[r²SCAN] AuCd2 (Fm-3m): density of states within about 0.2 eV of the Fermi level = 0.386 states/eV per atom, mean Fermi velocity = 11.49 10⁵ m/s
[rev-vdW-DF2] SnPtS4 (P2/m): mean electron effective mass = 0.52 m_e
[PBE] Zn3SeTe2 (P-3m1): volume = 22.7 Å³/atom
[PBEsol] ReIrCu2P6 (R-3), at 4 GPa: lattice constant a = 6.223 Å, lattice constant c = 13.72 Å, density = 7.487 g/cm³, mean distance to the nearest neighbour = 2.263 Å, mean distance from the P site to its 3 nearest neighbours = 2.313 Å
[PBEsol] Mn2AlGa2 (Cmmm) (remark: doubtful: it includes the strain energy of another functional's geometry): formation energy = -0.02 eV/atom
[PBEsol] CdMnS2 (P3m1) (remark: not the ground state): net magnetic moment = 1.25 μB/atom
[PBE] Bi (P63/mmc) (remark: doubtful: it includes the strain energy of another functional's geometry): energy relative to the Pmma structure = 91.19 meV/atom
[PBEsol] CdHgSSe (R3m), +2.4% uniaxial strain along [0001], other dimensions held: lowest optical phonon at the zone centre (negative if imaginary) = 30.04 cm⁻¹